{"formula": "CaFe2(P2O7)2", "sg": "P-1", "xc": "r2SCAN+U", "shear modulus of elasticity [GPa]": 47.3, "modulus of elasticity [GPa]": 118, "lateral contraction ratio ν": 0.25, "calculated density [g/cm³]": 3.29, "bulk modulus (K) [GPa]": 70.4, "universal anisotropy": 1.3}
{"formula": "Mg2Rh2Zn", "sg": "P4/mbm", "xc": "r2SCAN", "shear modulus of elasticity [GPa]": 43.7, "modulus of elasticity [GPa]": 116, "lateral contraction ratio ν": 0.32, "calculated density [g/cm³]": 6.62, "bulk modulus (K) [GPa]": 103, "universal anisotropy": 0.69}
{"formula": "CoSbAs", "sg": "P21/c", "xc": "r2SCAN", "shear modulus of elasticity [GPa]": 90.8, "modulus of elasticity [GPa]": 219, "lateral contraction ratio ν": 0.21, "calculated density [g/cm³]": 8.05, "bulk modulus (K) [GPa]": 123, "universal anisotropy": 0.55}
{"formula": "Nb₅AlSn₂", "sg": "No. 140", "xc": "r2SCAN", "shear modulus of elasticity [GPa]": 81.4, "modulus of elasticity [GPa]": 210, "lateral contraction ratio ν": 0.29, "calculated density [g/cm³]": 8.19, "bulk modulus (K) [GPa]": 166, "universal anisotropy": 0.25}